Crystal	Case	Theory	Remark	Isotropic ⁷³Ge hyperfine constant [MHz]	Anisotropic ⁷³Ge hyperfine coupling constant b (A∥ = a + 2b) [MHz]
germanium	Ga–vacancy complex (Ga_Ge–V_Ge), at the measured lattice, charge 0, spin 1/2, about Cs symmetry, nucleus: Ge with 4 Ge at 2.45 to 2.46 Å, 4.15 Å from the atom with the most spin, mean of 2 alike	HSE06	sensitive to the k-mesh; rough, as it's sensitive to the k-mesh; the isotropic part lacks core polarization	-13.7	-1.98
zinc blende Si0.5Ge0.5	Pd dopant on a Si site, an ordered alloy, charge -1, spin 1/2, about C1 symmetry, nucleus: Ge with 4 Si at 2.40 to 2.41 Å, 6.13 Å from the atom with the most spin	PBEsol on HSE06 geometries	not the lowest state that a search found; the ground state is unsure; sensitive to the k-mesh; rough, as it's sensitive to the k-mesh; the isotropic part lacks core polarization	-8.06	-0.96